Computed values

optB86b-vdW gives CaLaGaSi (Amm2, #38) a heat of formation of -0.7 eV per atom.
BEEF-vdW gives CaIn2SiGe (C2/m) a DOS within ~0.4 eV of EF of 0.177 states/eV per atom.
DFT (PBEsol) gives NaMg2AlS4 (I-42m, #121) a theoretical band-gap energy of 3.3 eV.
HSE12s predicts that TaZrV2N4 (Pmm2, #25) has a DOS within ~0.2 eV of EF of 0.382 states/eV per atom.
DFT (r2SCAN) predicts that La2YAlN (P4/mmm, #123) has a cell volume per atom of 25 Å^3/atom.
rVV10 gives 1T-vanadium disulfide a DOS within ~0.2 eV of EF of 0.571 states/eV per atom, an avg. Fermi velocity vF of 3.079 10⁵ m/s, a spin polarisation of the electronic states near the Fermi level of 3.54 % and a maximum local spin moment of 0.566 Bohr magnetons.
DFT (r2SCAN) predicts that Ba2Bi (I4/mmm, #139) has a DOS within ~0.2 eV of EF of 0.485 states/eV per atom.
DFT (PBEsol) gives SiGe (P-4m2, #115) (+3% uniaxial strain along [100], other dimensions held) an E(ε) − E(0) of 9.362 meV per atom and a σ_uniaxial (tensile > 0) of 4.568 GPa.
DFT (PBEsol) predicts that SrH4O2BrCl (Cm, #8) has an average high-frequency dielectric constant of 2.498 and a static refractive index n(0) averaged over directions of 1.581.
SevenNet-l3i5 (machine-learned potential) predicts that CsIrS2 (R-3m) has a lowest zone-center optical phonon frequency (negative if imaginary) of 53.01 1/cm.
DFT-LDA gives In4SeS3 (Cm, #8) (-1% biaxial strain in the (100) plane) a cell volume per atom of 26 Å^3/atom.
EAM (force field) gives PtAg3 (Pm-3m) (+1% biaxial strain in the (111) plane) an E(ε) − E(0) of 2.235 meV per atom and a mean in-plane stress σ∥ (positive = tensile) of 2.170 GPa.
rVV10 gives Cs2NaGaCl6 (Fm-3m, #225) a theoretical band-gap energy of 2.4 eV.
DFT (PBEsol) gives TiCoNiAl3 (I4/mmm) a cell volume per atom of 13 Å^3/atom.
DFT (r2SCAN) gives HfPdNiAl (F-43m, #216) a heat of formation of -0.7 eV per atom.
rSCAN gives RbNa2H3 (Immm) (-0.75% uniaxial strain along [001]) a cell volume per atom of 18 Å^3/atom.
r²SCAN+D3(BJ) predicts that InGaGe2O7 (Imma, #74) has a heat of formation of -1.8 eV per atom.
Experiment gives unstrained DyIrSi3 (I4mm) an ordered moment of 8.7 μB (for Dy, average moment, incommensurate modulated structure, 161Dy Mossbauer). PBEsol+U gives DyIrSi3 (I4mm) (-1% uniaxial strain along [100]) (remark: doubtful: the run may have ended in a false, metastable or unconverged electronic or spin state) a DOS within ~0.2 eV of EF of 0.992 states/eV per atom, a spin polarisation of the electronic states near the Fermi level of -75.10 % and a maximum local spin moment of 4.447 Bohr magnetons.
hybrid DFT (HSE06) gives CuHg2GaTeSe2S (P1, #1) a heat of formation of -0.4 eV per atom.
SG4 predicts that In4AsBi3 (P-43m) has a cell volume per atom of 35 Å^3/atom.
DFT (r2SCAN) gives Sr2NbO4 (I4/mmm, #139) (at 5 GPa) an a-axis lattice constant of 3.968 angstrom, a lattice constant c of 12.55 angstrom, a D_calc of 5.584 g/cm^3, a mean nearest-neighbour distance of 2.118 angstrom, a shortest Sr–neighbor distance in the first coordination shell of 2.378 angstrom and a largest Sr–ligand distance in the first coordination shell of 2.378 angstrom.
r²SCAN+rVV10 predicts that Ti3N2 (R3m, #160) has a heat of formation of -1.6 eV per atom.
DFT (PBEsol) gives OsRuP4 (P2/m) (on the lattice of OsRuAs4) a lowest zone-center optical phonon frequency (negative if imaginary) of 134.6 1/cm.
DFT (PBEsol) gives NbTiMn4 (F-43m, #216) a DOS within ~0.2 eV of EF of 1.444 states/eV per atom, a spin polarisation of the electronic states near the Fermi level of -1.19 %, a polycrystalline shear modulus in the Voigt-Reuss-Hill approximation of 66.76 GPa, an isotropic Young's modulus in the Voigt–Reuss–Hill (VRH) scheme of 182.7 GPa, an elastic stiffness coefficient c11 of 298.8 GPa and an elastic stiffness coefficient c12 of 196.2 GPa.